First-principles data

- amorphous In-Ga-Zn oxide (In:Ga:Zn = 1:4:1), O atom (bonded to 2 Ga and 1 Zn; 2.84 Å from the defect) at an O vacancy holding two H (charge +2; as one H on metal and a hydroxyl; the missing O was bonded to 1 In, 1 Ga and 1 Zn; nearest metals Ga at 2.1 Å, Zn at 2.2 Å, In at 2.7 Å, Ga at 2.8 Å and Zn at 3.1 Å): DFT-r2SCAN (remark: not checked against measurements; a learned potential made the glass; without the cell's charged background, about 0.2 eV higher per unit of positive charge; with the core hole its sign may differ) initial-state chemical shift of the O 1s binding energy from its mean in the defect-free film 0.18 eV, O 1s binding energy shift without final-state effects, relative to the same atom in the absence of the defect 0.14 eV
- a-InGaZnO (In:Ga:Zn = 3:2:1), O atom (bonded to 2 In and 1 Zn; 2.82 Å from the defect) at an O vacancy (charge 0; the missing O was bonded to 1 In, 1 Ga and 1 Zn; nearest metals Zn at 1.5 Å, Ga at 1.7 Å, In at 2.5 Å, In at 3.1 Å and Ga at 3.4 Å): DFT-r2SCAN (remark: not checked against measurements; a learned potential made the glass; with the core hole its sign may differ) initial-state chemical shift of the O 1s binding energy from its mean in the defect-free film -0.10 eV, O 1s binding energy shift without final-state effects, relative to the same atom in the absence of the defect 0.09 eV
- In2O3 (amorphous), O atom (bonded to 3 In; 2.95 Å from the defect) at two interstitial H from a split H2 (charge 0; as one H on metal and a hydroxyl; the metals nearest to either H are In at 1.7 Å, In at 2.7 Å, In at 2.8 Å, In at 2.9 Å and In at 3.2 Å): DFT-r2SCAN (remark: not checked against measurements; a learned potential made the glass; includes a lasting rearrangement of the glass; with the core hole its sign may differ) initial-state chemical shift of the O 1s binding energy from its mean in the defect-free film -0.34 eV, O 1s binding energy shift without final-state effects, relative to the same atom in the absence of the defect 0.12 eV
- amorphous oxide of In and Zn in the atomic ratio 1:2, O atom (bonded to 5 Zn; 3.06 Å from the defect) at interstitial H (charge -1; as H on metal; nearest metals Zn at 1.7 Å, Zn at 1.7 Å, Zn at 2.6 Å, Zn at 2.7 Å and Zn at 2.9 Å): DFT-r2SCAN (remark: not checked against measurements; a learned potential made the glass; usually not the lowest form at this charge; includes a lasting rearrangement of the glass; without the cell's charged background, about 0.2 eV higher per unit of positive charge; with the core hole its sign may differ) initial-state chemical shift of the O 1s binding energy from its mean in the defect-free film -0.26 eV, O 1s binding energy shift without final-state effects, relative to the same atom in the absence of the defect -0.18 eV
- amorphous oxide of Ga and Zn in the atomic ratio 2:1, O atom (bonded to 3 Ga; 3.11 Å from the defect) at an O vacancy (charge +2; the missing O was bonded to 2 Ga and 1 Zn; nearest metals Zn at 1.9 Å, Ga at 1.9 Å, Ga at 3.0 Å, Zn at 3.3 Å and Ga at 3.5 Å): DFT-r2SCAN (remark: not checked against measurements; a learned potential made the glass; without the cell's charged background, about 0.2 eV higher per unit of positive charge; with the core hole its sign may differ) initial-state chemical shift of the O 1s binding energy from its mean in the defect-free film 0.31 eV, O 1s binding energy shift without final-state effects, relative to the same atom in the absence of the defect 0.48 eV
- a-InGaZnO (In:Ga:Zn = 4:2:3), O atom (bonded to 2 In, 1 Ga and 1 Zn; 3.25 Å from the defect) at an O vacancy with one H 3.7 Å away (charge -1; as H on metal; the missing O was bonded to 1 In, 1 Ga and 2 Zn; the metals nearest to the vacant site are Zn at 1.6 Å, In at 2.0 Å, In at 2.2 Å, Zn at 2.3 Å and Ga at 3.0 Å): DFT-r2SCAN (remark: not checked against measurements; a learned potential made the glass; it may ionize in a larger cell; metals trap two of the electrons, and in HSE06 such forms are almost never as stable as charge +1; without the cell's charged background, about 0.2 eV higher per unit of positive charge; with the core hole its sign may differ) initial-state chemical shift of the O 1s binding energy from its mean in the defect-free film 0.46 eV, O 1s binding energy shift without final-state effects, relative to the same atom in the absence of the defect -0.20 eV
- amorphous oxide of Ga and Zn in the atomic ratio 1:2, interstitial H (charge -1; with two electrons trapped on metals): DFT-r2SCAN (remark: not checked against measurements; a learned potential made the glass; without the cell's charged background, about 0.2 eV higher per unit of positive charge; with the core hole its sign may differ; some sites may ionize in a larger cell; some sites aren't minima in HSE06; most sites include a lasting rearrangement of the glass; most sites are probably less stable than at charge +1) initial-state O 1s binding energy shift (averaged over non-hydroxyl O within 4 Å of the defect, relative to the same atoms in the defect-free structure, mean of 32 sites) -0.04 eV, defect-induced change in the average initial-state 1s binding energy of the same non-hydroxyl oxygen atoms within 4 Å of the defect (minimum across 32 sites) -0.30 eV, initial-state O 1s core-electron binding energy shift (ΔCEBE) from the same atoms in the defect-free host, averaged over non-hydroxyl O within 4 Å of the defect, maximum of 32 sites sampled 0.22 eV
- InGaZnO4 (amorphous), O atom (bonded to 2 In, 1 Ga and 1 Zn; 2.94 Å from the defect) at an O vacancy with one H 2.3 Å away (charge -1; as H on metal; the missing O was bonded to 3 In and 1 Ga; the metals nearest to the vacant site are In at 1.9 Å, In at 1.9 Å, Ga at 2.1 Å, In at 2.6 Å and Ga at 3.6 Å): DFT-r2SCAN (remark: not checked against measurements; a learned potential made the glass; it may ionize in a larger cell; metals trap two of the electrons, and in HSE06 such forms are almost never as stable as charge +1; without the cell's charged background, about 0.2 eV higher per unit of positive charge; with the core hole its sign may differ) initial-state chemical shift of the O 1s binding energy from its mean in the defect-free film -0.42 eV, O 1s binding energy shift without final-state effects, relative to the same atom in the absence of the defect 0.07 eV
- amorphous oxide of In and Zn in the atomic ratio 2:1, O atom (bonded to 2 In and 1 Zn; to 1 In and 2 Zn without the defect; 3.00 Å from the defect) at interstitial H (charge -1; as H on metal; nearest metals Zn at 1.6 Å, Zn at 1.7 Å, In at 2.9 Å, In at 3.3 Å and Zn at 3.6 Å): DFT-r2SCAN (remark: not checked against measurements; a learned potential made the glass; usually not the lowest form at this charge; includes a lasting rearrangement of the glass; without the cell's charged background, about 0.2 eV higher per unit of positive charge; with the core hole its sign may differ) initial-state chemical shift of the O 1s binding energy from its mean in the defect-free film -0.09 eV, O 1s binding energy shift without final-state effects, relative to the same atom in the absence of the defect 0.17 eV
- amorphous oxide of In and Ga in the atomic ratio 2:1, O atom (of a hydroxyl; neighbours Ga at 1.98 Å (which has 5 O), In at 2.11 Å (6 O), In at 2.22 Å (6 O); H at 1.004 and 2.26 Å; 1.0 Å from the defect) at two interstitial H from a split H2 (charge 0; as one H on metal and a hydroxyl; the metals nearest to either H are In at 1.7 Å, Ga at 2.5 Å, In at 2.7 Å, In at 2.8 Å and In at 3.0 Å): DFT-r2SCAN (remark: not checked against measurements; a learned potential made the glass; with the core hole its sign may differ) initial-state chemical shift of the O 1s binding energy from its mean in the defect-free film 1.28 eV, O 1s binding energy shift without final-state effects, relative to the same atom in the absence of the defect 1.41 eV
- amorphous oxide of In and Zn in the atomic ratio 1:1, O atom (bonded to 3 In and 1 Zn; 3.50 Å from the defect) at an O vacancy holding two H (charge +2; as one H on metal and a hydroxyl; the missing O was bonded to 3 In and 1 Zn; nearest metals Zn at 1.8 Å, In at 2.2 Å, In at 2.3 Å, In at 2.8 Å and In at 3.0 Å): DFT-r2SCAN (remark: not checked against measurements; a learned potential made the glass; without the cell's charged background, about 0.2 eV higher per unit of positive charge; with the core hole its sign may differ) initial-state chemical shift of the O 1s binding energy from its mean in the defect-free film 0.19 eV, O 1s binding energy shift without final-state effects, relative to the same atom in the absence of the defect -0.02 eV
- amorphous In-Ga-Zn oxide (In:Ga:Zn = 5:1:3), O atom (bonded to 1 In and 3 Zn; 2.96 Å from the defect) at an O vacancy holding two H (charge +2; as one H on metal and a hydroxyl; the missing O was bonded to 2 In, 1 Ga and 1 Zn; nearest metals In at 2.2 Å, Zn at 2.2 Å, In at 2.3 Å, Ga at 2.3 Å and In at 3.4 Å): DFT-r2SCAN (remark: not checked against measurements; a learned potential made the glass; without the cell's charged background, about 0.2 eV higher per unit of positive charge; with the core hole its sign may differ) initial-state chemical shift of the O 1s binding energy from its mean in the defect-free film 0.54 eV, O 1s binding energy shift without final-state effects, relative to the same atom in the absence of the defect 0.39 eV
- amorphous oxide of Ga and Zn in the atomic ratio 1:5, O atom (bonded to 1 Ga and 3 Zn; 3.65 Å from the defect) at interstitial H (charge +1; as a hydroxyl; nearest metals Zn at 2.5 Å, Zn at 2.6 Å, Zn at 2.6 Å, Zn at 2.7 Å and Zn at 2.7 Å): DFT-r2SCAN (remark: not checked against measurements; a learned potential made the glass; includes a lasting rearrangement of the glass; without the cell's charged background, about 0.2 eV higher per unit of positive charge; with the core hole its sign may differ) initial-state chemical shift of the O 1s binding energy from its mean in the defect-free film 0.45 eV, O 1s binding energy shift without final-state effects, relative to the same atom in the absence of the defect 0.22 eV
- amorphous In-Ga-Zn oxide (In:Ga:Zn = 1:3:6), O atom (bonded to 3 Zn; 2.97 Å from the defect) at an O vacancy with one H 4.0 Å away (charge -1; as H on metal; the missing O was bonded to 2 Ga and 2 Zn; the metals nearest to the vacant site are Ga at 1.3 Å, Zn at 1.8 Å, Zn at 2.0 Å, Zn at 3.1 Å and Ga at 3.6 Å): DFT-r2SCAN (remark: not checked against measurements; a learned potential made the glass; metals trap two of the electrons, and in HSE06 such forms are almost never as stable as charge +1; includes a lasting rearrangement of the glass; without the cell's charged background, about 0.2 eV higher per unit of positive charge; with the core hole its sign may differ) initial-state chemical shift of the O 1s binding energy from its mean in the defect-free film -0.76 eV, O 1s binding energy shift without final-state effects, relative to the same atom in the absence of the defect -0.07 eV
- a-InGaZnO (In:Ga:Zn = 1:3:2), O atom (bonded to 2 In and 1 Ga; 2.58 Å from the defect) at an O vacancy holding one H (charge -1; as H on metal; the missing O was bonded to 2 Ga and 1 Zn; nearest metals Ga at 1.6 Å, Zn at 1.7 Å, Ga at 1.9 Å, Ga at 2.9 Å and Zn at 3.4 Å): DFT-r2SCAN (remark: not checked against measurements; a learned potential made the glass; it may ionize in a larger cell; metals trap two of the electrons, and in HSE06 such forms are almost never as stable as charge +1; without the cell's charged background, about 0.2 eV higher per unit of positive charge; with the core hole its sign may differ) initial-state chemical shift of the O 1s binding energy from its mean in the defect-free film -0.80 eV, O 1s binding energy shift without final-state effects, relative to the same atom in the absence of the defect -0.34 eV
- amorphous In-Ga-Zn oxide (In:Ga:Zn = 3:1:2), O atom (bonded to 3 Ga; 2.55 Å from the defect) at an O vacancy with one H 2.0 Å away (charge -1; as H on metal; the missing O was bonded to 3 In; the metals nearest to the vacant site are In at 1.7 Å, In at 1.7 Å, In at 2.2 Å, Ga at 3.6 Å and Ga at 3.6 Å): DFT-r2SCAN (remark: not checked against measurements; a learned potential made the glass; metals trap two of the electrons, and in HSE06 such forms are almost never as stable as charge +1; without the cell's charged background, about 0.2 eV higher per unit of positive charge; with the core hole its sign may differ) initial-state chemical shift of the O 1s binding energy from its mean in the defect-free film 0.35 eV, O 1s binding energy shift without final-state effects, relative to the same atom in the absence of the defect -0.46 eV
- amorphous oxide of Ga and Zn in the atomic ratio 5:1, O atom (neighbours Ga at 1.83 Å (which has 4 O), Ga at 1.83 Å (4 O), Ga at 1.98 Å (5 O)), melt-quench model no. 7, without defects: DFT-r2SCAN (remark: not checked against measurements; a learned potential made the glass) initial-state chemical shift of the O 1s binding energy from its mean in the defect-free film 0.30 eV
- amorphous oxide of Ga and Zn in the atomic ratio 1:1, O atom (bonded to 1 Ga and 2 Zn; to 1 Ga and 3 Zn without the defect; 3.07 Å from the defect) at an O vacancy (charge +2; the missing O was bonded to 1 Ga and 3 Zn; nearest metals Ga at 2.2 Å, Zn at 2.7 Å, Zn at 2.8 Å, Zn at 2.8 Å and Zn at 3.1 Å): DFT-r2SCAN (remark: not checked against measurements; a learned potential made the glass; includes a lasting rearrangement of the glass; without the cell's charged background, about 0.2 eV higher per unit of positive charge; with the core hole its sign may differ) initial-state chemical shift of the O 1s binding energy from its mean in the defect-free film 0.01 eV, O 1s binding energy shift without final-state effects, relative to the same atom in the absence of the defect -0.07 eV
- a-InGaZnO (In:Ga:Zn = 2:3:1), O atom (bonded to 3 In; 1.49 Å from the defect) at interstitial H (charge +1; as a hydroxyl; nearest metals Ga at 2.3 Å, In at 2.6 Å, In at 2.7 Å, In at 2.9 Å and In at 2.9 Å): DFT-r2SCAN (remark: not checked against measurements; a learned potential made the glass; without the cell's charged background, about 0.2 eV higher per unit of positive charge; with the core hole its sign may differ) initial-state chemical shift of the O 1s binding energy from its mean in the defect-free film 0.09 eV, O 1s binding energy shift without final-state effects, relative to the same atom in the absence of the defect 0.00 eV
- a-InGaZnO (In:Ga:Zn = 1:2:1), O atom (bonded to 1 In and 2 Ga; 3.61 Å from the defect) at interstitial H (charge +1; as a hydroxyl; nearest metals Ga at 2.4 Å, Ga at 2.8 Å, Ga at 2.8 Å, Zn at 2.8 Å and Ga at 2.9 Å): DFT-r2SCAN (remark: not checked against measurements; a learned potential made the glass; includes a lasting rearrangement of the glass; without the cell's charged background, about 0.2 eV higher per unit of positive charge; with the core hole its sign may differ) initial-state chemical shift of the O 1s binding energy from its mean in the defect-free film 0.04 eV, O 1s binding energy shift without final-state effects, relative to the same atom in the absence of the defect 0.05 eV
- a-InGaZnO (In:Ga:Zn = 2:1:3), O atom (bonded to 2 In and 1 Ga; 2.80 Å from the defect) at an O vacancy holding two H (charge +2; as one H on metal and a hydroxyl; the missing O was bonded to 2 In and 2 Zn; nearest metals In at 2.1 Å, In at 2.2 Å, Zn at 2.6 Å, Zn at 3.1 Å and Zn at 3.2 Å): DFT-r2SCAN (remark: not checked against measurements; a learned potential made the glass; without the cell's charged background, about 0.2 eV higher per unit of positive charge; with the core hole its sign may differ) initial-state chemical shift of the O 1s binding energy from its mean in the defect-free film -0.03 eV, O 1s binding energy shift without final-state effects, relative to the same atom in the absence of the defect 0.17 eV
- a-InGaZnO (In:Ga:Zn = 3:1:1), O atom (bonded to 2 In and 1 Ga; 3.15 Å from the defect) at interstitial H (charge -1; as a hydroxyl; nearest metals Ga at 2.4 Å, In at 2.5 Å, In at 2.6 Å, Ga at 2.9 Å and In at 3.1 Å): DFT-r2SCAN (remark: not checked against measurements; a learned potential made the glass; it may ionize in a larger cell; metals trap two of the electrons, and in HSE06 such forms are almost never as stable as charge +1; includes a lasting rearrangement of the glass; without the cell's charged background, about 0.2 eV higher per unit of positive charge; with the core hole its sign may differ) initial-state chemical shift of the O 1s binding energy from its mean in the defect-free film -0.27 eV, O 1s binding energy shift without final-state effects, relative to the same atom in the absence of the defect -0.30 eV
- a-InGaZnO (In:Ga:Zn = 4:1:1), O atom (bonded to 3 In; 3.39 Å from the defect) at an O vacancy with one H 3.2 Å away (charge -1; as H on metal; the missing O was bonded to 2 In, 1 Ga and 1 Zn; the metals nearest to the vacant site are Ga at 1.5 Å, In at 1.9 Å, In at 2.1 Å, Ga at 3.7 Å and In at 3.8 Å): DFT-r2SCAN (remark: not checked against measurements; a learned potential made the glass; it may ionize in a larger cell; metals trap two of the electrons, and in HSE06 such forms are almost never as stable as charge +1; includes a lasting rearrangement of the glass; without the cell's charged background, about 0.2 eV higher per unit of positive charge; with the core hole its sign may differ) initial-state chemical shift of the O 1s binding energy from its mean in the defect-free film -0.30 eV, O 1s binding energy shift without final-state effects, relative to the same atom in the absence of the defect -0.13 eV
- a-InGaZnO (In:Ga:Zn = 2:1:2), O atom (bonded to 3 In and 1 Zn; 3.64 Å from the defect) at an O vacancy holding two H (charge +2; as one H on metal and a hydroxyl; the missing O was bonded to 2 In and 1 Zn; nearest metals In at 1.8 Å, Zn at 2.5 Å, Zn at 2.7 Å, In at 2.8 Å and Zn at 3.2 Å): DFT-r2SCAN (remark: not checked against measurements; a learned potential made the glass; the structure isn't a minimum in HSE06; includes a lasting rearrangement of the glass; without the cell's charged background, about 0.2 eV higher per unit of positive charge; with the core hole its sign may differ) initial-state chemical shift of the O 1s binding energy from its mean in the defect-free film 0.56 eV, O 1s binding energy shift without final-state effects, relative to the same atom in the absence of the defect 0.07 eV